Computed values

At the r2SCAN level, the (1 0 0) face of WMo₁₀ [C2/m] (9.5 Å thick) shows a surface formation energy of 3.27 J/m².